ordered PbHf$_{0.5}$Zr$_{0.5}$O$_{3}$ (P4mm, tetragonal), 1 + 1 superlattice | SevenNet-l3i5 (machine-learned potential) | E$_{form}$: -2.49 eV/atom
WSiGe (Cmme, orthorhombic), 2 + 2 superlattice | PET-MAD-S 1.6 (machine-learned potential) | Voigt–Reuss–Hill shear modulus: 154.2 GPa | Hill-averaged Young's modulus: 363.5 GPa | ν$_{VRH}$: 0.179 | polycrystalline longitudinal elastic wave velocity v$_{l}$: 5.961 km/s | shear sound speed (polycrystalline): 3.729 km/s | Debye temperature derived from elastic moduli: 504.9 K
rutile (TiO$_{2}$) | HSEsol | computed energy gap: 3.28 eV; vs expt.: band gap 3.03 eV (rutile)
BaSrZr2O6 (P4/mmm) | PBE | volume: 14.9 Å^3/atom
CdNiO$_{2}$ (P3m1, trigonal) | LDA | E$_{form}$: -0.81 eV/atom
MnFeCo$_{2}$Pt$_{2}$Ni$_{2}$ (Pmmm, orthorhombic), 2 + 2 superlattice | PBE | net spin moment: 1.44 μB/atom
Ni$_{7}$Sn$_{2}$Si$_{2}$ (P3m1, trigonal), 2 + 2 superlattice | PBE | volume: 13.4 Å^3/atom
InGaS2, sheet, two layers, turned 180°, S over Ga | r²SCAN+D3(BJ) | computed energy gap: 1.86 eV
PbBi2Te4, sheet, two layers, parallel, Te over Bi | r²SCAN+rVV10 | electron affinity χ: 4.32 eV
HfScV$_{2}$Al$_{4}$Sb$_{4}$ (C222, orthorhombic), 1 + 1 superlattice | r²SCAN | computed energy gap: 0.00 eV
LuSbPNF$_{2}$ (Pm, monoclinic), 2 + 2 superlattice | PET-MAD-S 1.6 (machine-learned potential) | compression modulus: 60 GPa
WSe$_{2}$, free-standing 2D crystal, two layers, turned 180°, Se over Se | r²SCAN | ionization potential (IP): 5.29 eV
SbAsS$_{2}$I$_{2}$ (P2$_{1}$/m, monoclinic), 4 + 4 superlattice | r²SCAN+D3(BJ) | electron effective mass: 0.33 m0
Al$_{3}$P$_{2}$As (Cm, monoclinic) | PBEsol+D3 | hole eff. mass (directional harmonic avg.): 0.363 m0
ordered Mo$_{0.5}$W$_{0.5}$GeSi (C2/m, monoclinic), 2 + 2 superlattice | PBEsol | electronic density of states near the Fermi level (within about 0.4 eV): 0.176 states/eV per atom
ordered Mg$_{0.5}$Zn$_{0.5}$SnSe$_{2}$ (Pm, monoclinic), 1 + 1 superlattice | PBEsol | average distance between Zn and its 4 nearest neighbours: 2.484 Å | average distance between Mg and its 4 nearest neighbours: 2.587 Å